First-principles data

When thermal ALD of Ru on Ru(0001) using Ru(PF3)5 and O2 (doses: 10 Pa for 2 s then 100 Pa for 10 s, with 5 s purges) is calculated with a mean-field microkinetic model on optB88-vdW//rev-vdW-DF2 (worse than guessing on published processes) (remark: this model missed its lab check; self-limited growth), the net Ru loading per cycle at T = 400 °C is 0.73 atoms/nm².